DFT results

At the DFT-PBEsol level, Hf2Zr3Ti2N7 (C2/m) (under uniaxial strain of -1% in the [001] direction) shows a DOS within ~0.4 eV of EF of 0.365 states/eV per atom, a strain-induced change in total energy of 1.655 meV atom⁻¹ and a uniaxial stress σ (positive in tension) of -4.629 GPa.